DFT results

Within rev-vdW-DF2, Zr3RuAl3Sn2 in P-62m is found to have a near-Fermi-level density of states (DOS, window half-width ≈ 0.2 eV) of 0.624 states/eV per atom.
Within optB88-vdW, orthorhombic intermetallic WPd2 in Immm, #71 ((001) biaxial strain, ε = +3%) is found to have a lowest ω_opt(Γ) (< 0 if imaginary) of 92.37 cm⁻¹.
cubic intermetallic ZrAuCu4 in F-43m, #216 was studied in hybrid DFT (HSE06), where its theoretical band gap Eg equals 0.00 eV.
Within DFT (PBEsol), trigonal cesium potassium cadmium sulfide (CsKCdS2) in P3m1, #156 (remark: without LO-TO splitting) is found to have a highest Γ-point phonon frequency of 284 cm⁻¹.
Pd5Cd in Cmmm was studied in PET-OMat-S (machine-learned potential), where its K0 equals 142 GPa.
Within DFT (PBEsol), alpha-zinc pyrovanadate ((001) biaxial strain, ε = +2%) is found to have a lowest ω_opt(Γ) (< 0 if imaginary) of 75.75 cm⁻¹, an orientationally averaged electronic relative permittivity εr,∞ of 4.391 and a direction-averaged n(0) of 2.095.
Within hybrid DFT (HSE06), Lu2CuAl3 in Cm is found to have a K0 of 83 GPa.
Rb2Na2HfS4 in C222 was studied in PET-OMat-S (machine-learned potential), where its V/N equals 33.8 Å³ per atom.
Within HSEsol, monoclinic beryllium zinc cadmium telluride (Be2ZnCdTe4) in Pc, #7 is found to have a theoretical band gap Eg of 2.66 eV.
Within DFT (PBEsol), tetragonal Cs2PoI6 in I4/m, #87 ((001) biaxial strain, ε = +4.5%) is found to have an E_strained − E_unstrained of 5.385 meV/atom and an average in-plane stress (tensile positive) of 0.393 GPa.
Within DFT (r2SCAN), Co4N in Pm-3m (+1.6% biaxial strain in the (001) plane) is found to have a V/N of 10.4 Å³ per atom.
Within DFT (PBEsol), CaMgSe2 in P4/mmm is found to have an E_f of -1.60 eV/atom.
Within hybrid DFT (HSE06), rhombohedral strontium vanadium fluoride (SrVF6) in R-3m, #166 is found to have a V/N of 13.0 Å³ per atom.
β-dialuminium titanium pentaoxide in Cmcm, #63 was studied in hybrid DFT (HSE06), where its theoretical minimum vertical band gap equals 5.009 eV.
hexagonal InTi4GeC2 in P-6m2, #187 was studied in DFT-LDA (remark: doubtful: it includes the strain energy of another functional's geometry), where its E_f equals -0.83 eV/atom.
Lu2RuNi3 in R-3m was studied in DFT (r2SCAN), where its near-Fermi-level density of states (DOS, window half-width ≈ 0.2 eV) equals 0.908 states/eV per atom.
Within DFT (PBEsol), Ra2Zn4AsP3 in Amm2 is found to have an E_f of -0.63 eV/atom.
Within DFT (r2SCAN), orthorhombic Pd2CaAsP3 in Imm2, #44 ((001) biaxial strain, ε = -1.2%) is found to have an E_strained − E_unstrained of 3.786 meV/atom and an average in-plane stress (tensile positive) of -2.606 GPa.
tetragonal intermetallic SrZn2Al2 in P4/mmm, #123 was studied in DFT (PBEsol) (remark: without LO-TO splitting), where its highest Γ-point phonon frequency equals 285 cm⁻¹.
tetragonal Ag2Ba2SeTeF2 in P4mm, #99 ((100) biaxial strain, ε = +1.5%) was studied in DD-RSH-CAM, where its theoretical band gap Eg equals 2.71 eV.
Within DFT (PBEsol), orthorhombic barium thallium oxide (Ba2Tl2O5) in Ima2, #46 ((001) biaxial strain, ε = +1.2%) is found to have a lowest ω_opt(Γ) (< 0 if imaginary) of -231.0 cm⁻¹.
Within DFT (PBEsol), monoclinic Sn2Cd2S3Se in Cm, #8 is found to have an E_f of -0.49 eV/atom.
Within optPBE-vdW, monoclinic Sc2Cu2SO3 in Cm, #8 is found to have a V/N of 14.1 Å³ per atom.
orthorhombic intermetallic NiZnAl in Pmmm, #47 was studied in hybrid DFT (HSE06), where its E_f equals -0.35 eV/atom.